DFT results

Q: What does DFT-PBEsol give for ordered Sn0.625Si0.375 (Amm2)?
A: The calculated electronic band gap is 0.00 eV.

Q: What does DFT (r2SCAN) give for Ba2N2Cl (C2/c)?
A: The ρ is 4.745 g/cm3, the mean NN distance is 2.186 Å, the a-axis lattice constant is 15.57 Å, the unit cell dimension b is 4.333 Å, the c-axis lattice parameter is 7.162 Å and the lattice parameter β (conventional cell) is 101.6 deg.

Q: What does PBE0-1/3 give for the potassium tantalum selenide KTaSe2 (P-6m2)?
A: The calculated min. direct gap is 2.251 eV.

Task: estimate the AM05 result for MgCd5S4Se2 (Cm).
Answer: mean atomic volume 26.0 A^3/atom

Q: What does DFT-PBEsol give for the potassium platinum telluride K2Pt3Te4 (Fmmm)?
A: The mean atomic volume is 29.3 A^3/atom.

Q: What does DFT-PBEsol give for Al5AsGaP5 (Cm)?
A: The frequency of the lowest Γ-point optical mode (negative values denote imaginary frequencies) is 79.49 cm^-1, the mean high-frequency relative permittivity is 8.897 and the isotropically averaged refractive index n(λ → ∞) is 2.983.

Q: What does RS-DDH give for CsZn2BO3Cl2 (R32) (-1.5% biaxial strain in the (0001) plane)?
A: The calculated electronic band gap is 7.64 eV.

Task: estimate the rSCAN result for RaBaSe2 (R-3m).
Answer: calculated min. direct gap 2.599 eV

Q: What does SevenNet-l3i5 (machine-learned potential) give for AlAsB3N3 (Pm)?
A: The bulk modulus is 130 GPa.

Task: estimate the SevenNet-0+D3(BJ) (machine-learned potential) result for CdClF (R-3m).
Answer: mean atomic volume 19.7 A^3/atom

Task: estimate the hybrid DFT (HSE06) result for intermetallic Nb4Au (Fmmm) (remark: without LO-TO splitting).
Answer: top zone-centre optical mode 183 cm^-1

Task: estimate the DFT (r2SCAN) result for the vanadium iron fluoride VFeF6 (R-3) (remark: doubtful: the run may have ended in a false, metastable or unconverged electronic or spin state).
Answer: frequency of the lowest Γ-point optical mode (negative values denote imaginary frequencies) -61.88 cm^-1

Q: What does DFT-PBEsol give for Rb2Sb2STeSe2 (P1)?
A: The mean atomic volume is 36.3 A^3/atom.

Q: What does DFT-PBEsol give for the thallium gallium aluminum arsenide TlGaAl3As5 (Imm2)?
A: The reciprocal of the direction-averaged inverse hole effective mass is 0.109 m₀, the G_VRH is 35.04 GPa, the VRH-averaged elastic modulus E is 89.25 GPa, the Poisson's ratio (Hill) is 0.274 and the polycrystalline longitudinal sound velocity is 4.729 km/s.

Task: estimate the DD-RSH-CAM+SOC result for the potassium thallium indium iodide K2Tl3InI6 (C2).
Answer: calculated min. direct gap 3.344 eV

Task: estimate the DFT (r2SCAN) result for Ba2O6SbY (Fm-3m) (constrained to the Ba2ScSbO6 lattice) (remark: without LO-TO splitting).
Answer: top zone-centre optical mode 856 cm^-1